DFT results

Task: estimate the PBE0-1/3 result for Ga1 In1 N3 Sc1 [Cc, no. 9].
Answer: computed width of the largest electronic gap close to EF 4.705 eV and computed energy of the lowest unoccupied state relative to the highest occupied state 4.705 eV